amorphous In-Ga oxide (In:Ga = 1:2), O atom (bonded to 1 In and 2 Ga; 3.33 Å from the defect) at interstitial H (charge +1; as a hydroxyl; nearest metals Ga at 2.4 Å, Ga at 2.5 Å, In at 2.6 Å, Ga at 2.9 Å and In at 3.3 Å) by r2SCAN (remark: such values missed their lab check; a learned potential made the glass; includes a lasting rearrangement of the glass) => quadrupole coupling C_Q of ¹⁷O 5.57 MHz, field-gradient asymmetry η 0.64
Ru(0001) with a terrace I coverage of 1.0 nm⁻², etch step *RuI + *I → RuI2(g) (the Ru is an adatom, and takes I from the terrace), 1.01 nm^2 surface supercell by rev-vdW-DF2//r2SCAN+rVV10 (remark: not checked against measurements; its electronic state is in doubt; the initial surface has a lower form; the open-shell product is less sure) => reaction energy (to the separated products) 6.27 eV
α-cristobalite SiO2(101) with a single-silanol density of 4.9 nm⁻², band of the antisymmetric C-H stretch of CH3 bonded to N (the higher in wavenumber of 2 such; 6 modes per cell) at the reacting site after the step Hf-O-H* + Zr(NMe2)4 → Hf-O-Zr(NMe2)3* + HNMe2 (earlier: HfCl4 binds at O-H and loses Cl as HCl, then H2O replaces the grafted group's Cl with OH, releasing HCl (three times)), supercell cross-section 1.6 nm² by r2SCAN+rVV10 (remark: such values missed their lab check in r2SCAN+rVV10; the product may have lower forms) => harmonic wavenumber of the band's lowest mode 3019 cm-1, harmonic wavenumber of the band's highest mode 3089 cm-1
Ge monolayer on Si(001)-(2×1), bare except at the reaction site, reaction SiHCl2* → SiCl2* + H* (decomposition of an adsorbed fragment; the group's H moves to a surface Ge atom that is two bonds from its site) at the two atoms of one dimer (Ge-SiHCl2 and Ge-H), periodic surface cell, 2.36 nm² by HSE06-D3(BJ)//r2SCAN+rVV10 (remark: not checked against measurements; a bare dimer is flat rather than buckled in some state; the reference surface relaxed to a lower form) => reaction energy 0.84 eV, reaction energy (to the product, at the best site found) -0.24 eV
borophosphosilicate glass with three B and two P to 14 Si (modelled as Si28B6P4O75), reaction Si-O + H2S → Si-SH + H-O of one molecule with one Si-O bond, at one 1.62 Å bond picked as typical, with the attacked Si bonded to 4 O, and the leaving O to 2 Si at an angle of 136° to the bond by r2SCAN+rVV10 (remark: this method missed its lab check on reaction energies; the glass is a bond-switching model) => free energy of reaction (each gas at 1 bar, 25 °C) 1.80 eV, free energy of reaction (each gas at 1 bar, 400 °C) 2.44 eV, free energy of reaction (each gas at 1 bar, 900 °C) 3.25 eV
dissociation of adsorbed Si3H8 into SiH3SiH2SiH2* and H* on the Ru/Si-terminated (110) surface of CsCl-type RuSi at a Cl precoverage of 7.2 nm⁻², cell cross-section 0.97 nm^2 by RPBE//rev-vdW-DF2 (remark: the barrier may be too high, as the path starts above the reactants' lowest state; the saddle has no imaginary mode on a rigid slab; the surface itself rearranges; the layer rearranges into a higher form than its reference, and a lower one may exist; the clean surface was searched harder than the layer; the saddle is mainly another motion than the bond's breaking; the top lies below the separated reactants or products) => energy of the transition state less that on the clean surface, both relative to the gas 2.47 eV
CHCOH* on Rh(100) by optB88-vdW//rev-vdW-DF2 (remark: the same calculation in rev-vdW-DF2 missed its lab check on binding energies) => harmonic free energy of adsorption at 10 Pa (200 °C) -2.50 eV, harmonic free energy of adsorption at 10 Pa (300 °C) -2.22 eV, harmonic free energy of adsorption at 10 Pa (400 °C) -1.94 eV
amorphous ternary oxide containing gallium and zinc in a mole ratio of 1 to 5, O atom (bonded to 4 Zn; 3.64 Å from the defect) at an O vacancy (charge +2; the missing O was bonded to 1 Ga and 2 Zn; nearest metals Ga at 2.4 Å, Zn at 2.7 Å, Zn at 2.7 Å, Zn at 2.7 Å and Zn at 2.8 Å) by r2SCAN (remark: not checked against measurements; a learned potential made the glass; without the cell's charged background, about 0.2 eV higher per unit of positive charge; with the core hole its sign may differ) => initial-state O 1s binding-energy shift (relative to its element's mean in the defect-free film) -0.13 eV, initial-state O 1s binding-energy shift (relative to the same atom without the defect) -0.29 eV
β-silicon nitride, P_Si-P_Si, μ_tot(q = -1) = 1 μB, μ_tot(q = -2) = 0 μB by DD-r2SCAN (remark: it has rearranged away from the named sites; one charge is never the lowest (negative U); such barriers missed their lab check, and real ones can be far lower) => classical capture barrier from the configuration-coordinate curves (electron capture at charge -1) 0.13 eV, Marcus capture barrier (electron capture at charge -1) 0.08 eV, Marcus capture barrier (hole capture at charge -2) 2.33 eV
otherwise bare InN(10-10), reaction Ga(C2H5)3(g) + NH2* → NH(Ga(C2H5)2)* + C2H6(g) (exchange with a surface group; the two bonds swap partners) at a surface In atom, co-adsorbed H on an adjacent N, slab supercell with 1.61 nm² surface area per side by HSE06-D3(BJ)//r2SCAN+rVV10 (remark: not checked against measurements; the surface rearranged as it relaxed) => adsorption energy before reaction (negative if bound) -2.03 eV
(Be, Hf)-codoped GaN in the rocksalt structure (12.5% and 12.5% of cation sites, respectively), zero pressure, one Ga36Be6Hf6N48 SQS by r2SCAN+rVV10 => effective coordination number of Ga 5.7, mean bond length of Ga 2.102 Å, effective coordination number of Hf 5.8, mean bond length of Hf 2.170 Å, effective coordination number of Be 3.0, mean bond length of Be 1.709 Å
the aqueous cleavage of the Hf-N bond of HfF3-NHHf(OH)3 (a cluster model of the oxidised surface of a nitride of Hf) by HF2⁻, 3 further explicit waters, etchant at 1 mol/L, a path on which the metal first binds the new group by ωB97M-V/SMD//B3LYP-D4 (remark: this method missed its lab check; includes the metal's uptake of water; the metal may hold too few waters; forms with a further bridge, which can be much lower, were left out) => electronic energy of the product complex relative to the separated reactants -423.7 kJ/mol
pristine (110) facet of Ta, ordered monolayer of the carboxylic acid C7H5F9O2 (R-COOH → RCOO* + ½ H2, R = 1H,1H,2H,2H-perfluorohexyl), packing density 2.61 molecules/nm², 1 per supercell by optB88-vdW on rev-vdW-DF2 geometries (remark: this kind of calculation missed its lab check; such changes were mostly too negative; noisy by about 0.05 eV; a carboxylate has bent over, and binds through its carbon too) => change in work function on coating -0.45 eV
B1 magnesia, Ti_Mg-B_Mg, charge 0, spin 3/2, about C1 symmetry, nucleus: Ti with 6 O at 2.08 to 2.26 Å, part of the defect and with the most spin by r2SCAN on HSE06 geometries (remark: transition-metal guests' couplings missed their lab check; a state with opposed spins is lower; the ground state is unsure; the orbital term is left out, and may be large; in a test radical the isotropic part was over 25% off the all-electron value) => axial ⁴⁷Ti hyperfine coupling b (A∥ = a + 2b) -4.80 MHz
c-boron nitride, Sb_B, q = +2 by PBEsol (partly with r2SCAN force constants) + T-matrix (remark: not checked against measurements; the defect's scattering is probably a little low; a charged defect's resonance can depend on the cell's size; from a small supercell, whose images affect the defect strongly) => lowest resonant phonon-scattering frequency (sharp or broad, from the scattering phase shifts) 5.4 THz
Cr at the Ru(0001)/TiN(111) coincidence interface with N-terminated TiN, area per solute 1.01 nm², supercell with 16:13 surface cells, rotation angle 13.9°, in-plane strains in TiN of 0.3% and 0.3% by r2SCAN (remark: not checked against measurements; an idealized interface, with no sites tried inside the TiN) => free-surface segregation energy from a substitutional site in bulk Ru (negative if bound) (solute on the Ru fracture surface) -0.38 eV
aqueous cleavage of the Si-O bond of Si(OH)3-OGe(OH)3 (a cluster model of SiGe's oxide) by HF with H3PO4, associative route in 1 M pre-associated etchant with 3 extra explicit solvent waters by LC-ωPBE-D3(BJ)/SMD//B3LYP-D4 (remark: this method missed its lab check) => Gibbs energy of the reactant complex relative to the separated reactants (25 °C) 17.1 kJ/mol, Gibbs energy of the first transition state relative to the separated reactants (Si-F forms and H transfer, 25 °C) 59.4 kJ/mol, Gibbs energy of the first intermediate relative to the separated reactants (adduct, 25 °C) 30.6 kJ/mol, Gibbs energy of the second transition state relative to the separated reactants (H transfer, 25 °C) 30.8 kJ/mol, Gibbs energy of the second intermediate relative to the separated reactants (adduct, 25 °C) 20.8 kJ/mol, Gibbs energy of the third transition state relative to the separated reactants (Si-O breaks, 25 °C) 29.1 kJ/mol
pristine Mo(110) slab, band of the N-N stretch of NH2 bonded to Mo and N (mixed with the skeletal bend at Mo bonded to 10 Mo and N; one mode per cell) at the reacting site after the step N2H4 → NHNH2* + H* (N2H4 dissociates at a bond to H), supercell cross-section 1.1 nm² by PBEsol (remark: such values missed their lab check in r2SCAN+rVV10; the product may have lower forms) => harmonic wavenumber 915 cm-1
missing O atom near the interface of noncrystalline SiO2 with the β-Ga2O3(-201) surface, 5.1 Å into the amorphous SiO2 from interface 1, total charge 0, reaction: Si-Si + H2O → Si-OH + H-Si by r2SCAN+rVV10 (remark: one path at one site in one model; an end point may not be fully relaxed; the path dips below its end; not checked against measurements) => reverse barrier 2.60 eV, reaction energy (final less initial state) -1.34 eV
amorphous ternary oxide containing indium and gallium in a mole ratio of 2 to 1, O atom (neighbours In at 2.03 Å (which has 4 O), In at 2.04 Å (4 O), In at 2.12 Å (6 O); 1.82 Å from the defect) at an O vacancy (charge +2; the missing O was bonded to 3 In and 1 Ga; nearest metals In at 2.3 Å, Ga at 2.4 Å, In at 2.5 Å, In at 3.2 Å and Ga at 3.5 Å), 1 eV smearing, energy calibration from the experimental ZnO peak position by LAK with a full core hole on r2SCAN geometries (remark: not checked against measurements; a learned potential made the glass) => peak cross-section of the O K-edge absorption (1st of 2 peaks) 1.16 Mb, peak cross-section of the O K-edge absorption (2nd of 2 peaks) 0.65 Mb
the reaction SiH2Cl2* → SiH2Cl* + Cl* on Si-terminated Mo3Si(110) precovered with 3.7 N(CH3)2 per nm², 1.35 nm² cell by rev-vdW-DF2 (remark: this method missed its lab check on clean surfaces' barriers; the layer rearranges into a higher form than its reference, and a lower one may exist; the search may have missed a lower arrangement of the layer) => activation barrier from the adsorbed reactant 0.35 eV, reverse activation barrier from the separately adsorbed products 0.35 eV, energy of the transition state relative to the gas-phase reactant -0.85 eV, energy of the transition state less that on the clean surface, both relative to the gas 0.40 eV
ordered Mg0.5Zn0.5O [Pmc21], Ni_Zn, atomically ordered alloy, each species in equilibrium with its pure elemental phase by HSE06 (remark: a hybrid suits this metal reservoir poorly; not checked against measurements) => formation energy with Fermi level in mid gap 0.83 eV, most stable charge with Fermi level in mid gap 0.00 e, formation energy with Fermi level at valence band top (charge +1) -0.65 eV, formation energy with Fermi level at valence band top (charge 0) 0.83 eV
the product complex of the gas-phase ligand exchange InCl3 + In(CH3)3 → In(CH3)Cl2 + In(CH3)2Cl, singlet by ωB97X-D3(BJ) => In-Cl distance (bond that the reaction forms) 2.59 Å, In-Cl Mayer bond order (bond that the reaction forms) 0.45
non-crystalline SnO2, one He atom by transition-state theory on r2SCAN on r2SCAN+rVV10 geometries (remark: not checked against measurements; a learned potential made the glass; uncertain by an order of magnitude or more; a real film may be far more permeable) => log10 of the permeability in mol/(m s Pa) (dilute gas, 25 °C, median over 5 cells) -43.6, log10 of the permeability in mol/(m s Pa) (dilute gas, 200 °C, median over 5 cells) -32.3, log10 of the permeability in mol/(m s Pa) (dilute gas, 400 °C, median over 5 cells) -26.7